{"compound": "ZrCuSiAs", "space_group": "P4/nmm", "system": "(103) surface", "method": "r²SCAN", "surface energy γ [J/m²]": 1.49}
{"compound": "(021) Sr3SnS4 surface", "space_group": "Pmmm", "method": "r²SCAN", "surface energy γ [J/m²]": 0.47}
{"compound": "N-melilite (Y2Si3O3N4)", "system": "(001) facet", "method": "r²SCAN", "surface energy γ [J/m²]": 1.88}
{"compound": "(103) ZnIn2SnP4 surface", "space_group": "I-42m", "method": "r²SCAN", "surface energy γ [J/m²]": 0.85}